## CuCo2Ti2 (#127), (1 0 0) facet, t_film = 6.7 Å
HSE results
work function: 3.65 eV

## BaKSb (#216), (1 1 0) facet, t_film = 8.6 Å
DFT-LDA results
remark: doubtful: it includes the strain energy of another functional's geometry
surface energy: 0.40 J/m2

## Ir5La2B4 (#69)
OFR2 results
density of states within about 0.4 eV of the Fermi level: 0.272 states/eV per atom

## ordered Mg0.25Zn0.75O, (100) surface slab, thickness of about 11 Å, with substitution of the outermost Zn by Cu
HSE12 results
largest spin moment on one atom: 0.817 μB

## Au2Sr4N (#139)
r2SCAN+SOC results
remark: doubtful: it includes the strain energy of another functional's geometry
formation energy: -0.69 eV/atom

## Ga2BN3 (#44), (1 0 0) facet, t_film = 4.4 Å
r²SCAN results
electron affinity: 4.10 eV

## In2AuNi2 (#127), (1 0 0) facet, t_film = 6.9 Å
r2SCAN+rVV10 results
density of states within about 0.2 eV of the Fermi level: 0.591 states/eV per atom

## Al11Ti5 (#99), neutral Va(Ti) center (site 4 of 5), Ti-rich environment, 32 atoms per supercell
optB88-vdW results
remark: doubtful: it includes the strain energy of another functional's geometry
formation energy: 1.68 eV